| compound | system | method | remark | IP (bulk VBM, P⁺ surface) [eV] | ionisation energy from the bulk band edge (polarisation's negative face) [eV] |
|---|---|---|---|---|---|
| unsupported 8-cation-layer (101) slab cleaved from ferroelectric o-HfO2 (Pca21) | polar axis c, at +1.5% biaxial strain, bare | one-shot HSE06 on r2SCAN+rVV10 orbitals and geometries | this method missed its lab check; it may have no barrier to the lower form; only metastable; the k-mesh can miss a band edge | 6.41 | 8.52 |